gallium monoarsenide, boron–vacancy complex (BGa–VAs), spin-polarized, total moment 0 μB at charge state +1 and 1 μB at charge state 0, not the lowest-energy structure but a metastable one at charge state 0
functional: hybrid DFT (HSE06)
remark: such values missed their lab check
emission width at 0 K (electron capture at charge +1): 0.12 eV
emission width at 0 K (hole capture at charge 0): 0.17 eV

layered hexagonal GaN co-doped with 8.33 cat% Ca and 8.33 cat% Zr, held flat, pinned to the wurtzite polymorph's (0001) surface mesh, biaxial in-plane strain of 0%, cation disorder from a single Ga40Ca4Zr4N48 SQS
functional: DFT (LDA)
remark: not checked against measurements
energy relative to the wurtzite film: 427.2 meV per formula unit

beta-gallium sesquioxide in #12, beryllium–chlorine complex (BeGa–ClO), net charge 0, Ga and O sites with Ga–O bond lengths of 1.84–1.87 Å (×4) and 1.84–1.94 Å (×3) respectively
functional: DFT (r2SCAN)
Bader charge of O (mean over 2 atoms 3.9 Å from the defect's centre): -1.31 e
Bader charge of O (mean over 2 atoms 4.0 Å from the defect's centre): -1.30 e
Bader charge of O (mean over 2 atoms 5.0 Å from the defect's centre): -1.31 e

cubic yttrium sesquioxide in #206, silicon–vacancy complex (SiY–VY), charge -1, spin 1/2, on the Y site with 6 O at a mean 2.28 Å and the Y site with 6 O at a mean 2.28 Å, about C1 symmetry, nucleus: Y with 6 O at 2.24 to 2.33 Å, 4.96 Å from the atom with the most spin
functional: r2SCAN on HSE06 geometries
remark: this charge is never the stable one
net spin on the atom (in its Voronoi cell): 0.002 electrons

reaction Rh(EtCp)(chd)* → Rh(cyclo[C(CHCH3)CHCHCHCH])(chd)* + H* on Rh(111) precovered with 7.6 O per nm², 1.57 nm² cell, chd: 1,3-cyclohexadiene
functional: optB88-vdW//rev-vdW-DF2
remark: the same calculation in rev-vdW-DF2 missed its lab check on clean surfaces' barriers; the layer has a lower arrangement that the search missed; the barrier may be too high, as the path starts above the reactants' lowest state; counts from the reactant's rearranged layer; the top may be too high, as its layer is in a higher form than the reactant's; the search may have missed a lower arrangement of the layer; it binds differently on the clean surface
energy of the transition state less that on the clean surface, both relative to the gas: 0.54 eV

Mo(HBr)NBr2* → MoNBr2* + HBr* on the Mo/N-terminated β-Mo2N(001) surface
functional: rev-vdW-DF2
remark: this method puts whole depositions too far uphill; a bond is so stretched that an adsorbate may be little more than its pieces
reaction energy (each species adsorbed separately): -0.04 eV

slab model of the tetragonal Hf0.5Zr0.5O2 (101) surface (P42/nmc, free-standing, 8 cation layers), orientation referred to a 3.6 Å × 3.6 Å × 5.2 Å cell, cation planes alternately Hf and Zr, 4 surface O per 45 Å² on each face replaced with 2 F apiece
functional: r2SCAN+rVV10
remark: not checked against measurements; it may have no barrier to the lower form; only metastable
change from the bulk in the spacing between cation layers 1 and 2 (counted from the face with the higher vacuum level): 4.9 %
change from the bulk in the spacing between cation layers 2 and 3 (counted from the face with the higher vacuum level): 1.1 %
change from the bulk in the spacing between cation layers 3 and 4 (counted from the face with the higher vacuum level): 0.1 %
change from the bulk in the spacing between cation layers 4 and 5 (counted from the face with the higher vacuum level): 0.1 %
change from the bulk in the spacing between cation layers 5 and 6 (counted from the face with the higher vacuum level): 0.1 %
change from the bulk in the spacing between cation layers 6 and 7 (counted from the face with the higher vacuum level): 0.8 %

4H-carborundum, tungsten incorporated on the carbon sublattice (WC), 4H structure, W relaxed to an interstitial-like position next to the vacant hexagonal carbon site, defect charge +2, 1×10²⁰ defects per cm³, excluding scattering by free carriers, mean over crystal directions
functional: r2SCAN + T-matrix and Boltzmann transport
remark: this method missed its lab check on dopants that give free carriers; the defect's scattering is probably a little low
lattice thermal conductivity at 200 K: 117 W/(m K)
lattice thermal conductivity at 400 K: 69.8 W/(m K)
lattice thermal conductivity at 600 K: 54.3 W/(m K)

the reaction HCOOH* → COOH* + H* on Mo(321) precovered with 3.0 (CH3)3CN per nm², 1.67 nm² cell
functional: r2SCAN+rVV10//rev-vdW-DF2
remark: the same calculation in rev-vdW-DF2 missed its lab check on clean surfaces' barriers; the layer rearranges into a lower form than its reference; the layer has a lower arrangement that the search missed; counts from the reactant's rearranged layer; the search may have missed a lower arrangement of the layer
activation barrier from the adsorbed reactant: 0.10 eV
reverse activation barrier from the separately adsorbed products: 0.91 eV

reaction Ti(CH3CH(CH3)O)(CH3C(CH3)O)* → Ti(CH3CH(CH3)O)* + CH3C(CH3)O* on Si/Ti-terminated Ti5Si3(0001)
functional: harmonic transition-state theory on r2SCAN+rVV10//rev-vdW-DF2
remark: the same calculation in rev-vdW-DF2 missed its lab check on barriers; run without spin, with rev-vdW-DF2's change with spin added; the program warned about an electronic state; the saddle has no imaginary mode on a rigid slab
log10 of the forward rate constant in s⁻¹ (200 °C): 6.8
log10 of the forward rate constant in s⁻¹ (300 °C): 7.8
log10 of the forward rate constant in s⁻¹ (400 °C): 8.5
log10 of the backward rate constant in s⁻¹ (300 °C, per site at unit coverages): 9.5

reaction Co(EtCp)2* → Co(EtCp)* + (EtCp)* on Si-terminated CoSi2(111) precovered with 5.4 Cl per nm², in-plane cell area 1.49 nm²
functional: RPBE//rev-vdW-DF2
remark: includes a transfer of charge that depends on the cell, and is probably overstated; the saddle has no imaginary mode on a rigid slab; DFT didn't follow the whole path; the saddle is mainly another motion than the bond's breaking
activation barrier from the adsorbed reactant: 3.66 eV

amorphous gallium zinc oxide with an atomic Ga:Zn ratio of 1:2, Zn atom (neighbours O at 1.96, 2.01 and 2.05 Å; H at 1.70 Å; nearest metal Zn at 2.90 Å; 1.7 Å from the defect) at an O vacancy holding two H (charge 0; as two H on metals; the missing O was bonded to 4 Zn; nearest metals Zn at 1.6 Å, Zn at 1.8 Å, Zn at 2.3 Å, Zn at 2.6 Å and Zn at 3.4 Å)
functional: LAK on r2SCAN geometries
remark: such values missed their lab check; a learned potential made the glass
quadrupole coupling C_Q of ⁶⁷Zn: 15.9 MHz
field-gradient asymmetry η: 0.64